Formula  Symmetry  System  Theory  Remark  Result
Ni4N (tetranickel nitride)  Pm-3m  -  r2SCAN  -  ΔHf 0.09 eV/atom
NiFeTiZrSb2  I2_12_12_1  -  r2SCAN+rVV10  -  shear elastic modulus 82 GPa; Young's modulus E 207 GPa
Bi2Na6O  R-3  (10-14) face  r2SCAN+rVV10  -  surface energy 0.37 J m-2
CoNi2Rh2IrPt4  P4mm  -  PBEsol  -  crystallographic density Dx 16.88 g/cm^3; energy relative to competing phases 3 meV per atom; density of states at the Fermi energy 1.25 per eV per atom
BeAg2SiSeS3  Pc  -  HSE06  -  computed band gap Eg 3.20 eV
Cu2ZrScAs3  P6_3mc  -  r2SCAN  -  total magnetic moment per atom 0.00 μ_B/atom
MgAgNaSiO4  Pc  -  r2SCAN  -  ΔHf -2.31 eV/atom
YNbO4 (yttrium orthoniobate)  I4_1/amd  (101) face  r2SCAN  -  surface energy 0.90 J m-2
AlPO4 (aluminium orthophosphate)  P-42_1c  -  r2SCAN  -  Wulff-averaged surface energy 0.62 J m-2; percentage area of the main crystallographic form in the equilibrium habit 78 %; flatness of the minimum-surface-energy crystal shape 1.25; Wulff shape elongation 1; equilibrium morphology sphericity 0.90; 5 nm particle formation energy -2.723 eV/atom
CsTa8Si2Te8  C222  -  r2SCAN  -  ΔHf -0.68 eV/atom
ThLaCsGeS2  P3m1  -  r2SCAN+rVV10  -  crystallographic density Dx 5.73 g/cm^3; energy relative to competing phases 56 meV per atom; cohesive energy (E_coh) 5.30 eV/atom
ilmenite-type NiMnO3  R-3  -  r2SCAN+U  -  ΔHf -1.66 eV/atom
Zn3Ga6Ge3As4P8  C2  -  r2SCAN  -  shear elastic modulus 53 GPa; Young's modulus E 130 GPa
CaAs2O6  P-31m  -  HSE06  -  computed band gap Eg 5.85 eV
Tm2O2S (thulium oxysulfide)  P-3m1  -  r2SCAN+rVV10  -  ΔHf -3.64 eV/atom
Sn2BaCs2O6  I4/mmm  -  r2SCAN  -  shear elastic modulus 28 GPa; Young's modulus E 72 GPa
HfAl12  P63/m  -  r2SCAN  -  crystallographic density Dx 3.91 g/cm^3; energy relative to competing phases 107 meV per atom; cohesive energy (E_coh) 3.83 eV/atom; density of states at the Fermi energy 0.46 per eV per atom
Co2MoWB2  Pmn2_1  (001) face, spin polarisation off  r2SCAN  -  surface energy 3.75 J m-2
CuRhNi6  Fm-3m  -  r2SCAN  -  volume per atom 11.2 Å³ per atom
Ga7Ti16C8Br  P-6m2  -  r2SCAN  -  bulk modulus B0 145 GPa
Zn3Se2S  Imm2  (010) face  r2SCAN+rVV10  -  ionization potential 6.05 eV
CsGaOF2  Pbcm  -  r2SCAN  -  ΔHf -2.64 eV/atom
Bi12Ir4Li  Im-3  (310) face  r2SCAN+rVV10  perhaps lowered by a distortion  surface energy 0.96 J m-2
ordered RuGe0.125Si0.875  Pm-3m  -  PBEsol  -  total magnetic moment per atom 0.00 μ_B/atom
CaRhOHTe2  R3m  -  r2SCAN+rVV10  -  shear elastic modulus 23.1 GPa; Young's modulus E 60.7 GPa
CsGeBr3 (cesium tribromogermanate)  P2_12_12_1  (101) face  HSE06, as a correction to r2SCAN+rVV10  -  HSE06 ionization potential 6.05 eV; electron affinity χ calculated with HSE06 2.35 eV
FrPaS3  Pm-3m  -  r2SCAN+rVV10  -  bulk modulus B0 70 GPa
double perovskite strontium aluminum tantalate  -  -  DD-RSH-CAM with spin-orbit coupling  -  computed band gap Eg 6.48 eV
Ni12Ge3Se2  I-4m2  (001) surface, no spin  r2SCAN+rVV10  -  work function φ 4.30 eV
BeCHF2  P-3m1  -  QSGW  -  lowest direct quasiparticle bandgap at the QSGW level 7.32 eV
Ir8Na9O24  R-3  -  r2SCAN  -  volume per atom 12.4 Å³ per atom
CuAg3Na20Ge8Se28  P2  -  HSEsol  -  computed band gap Eg 2.01 eV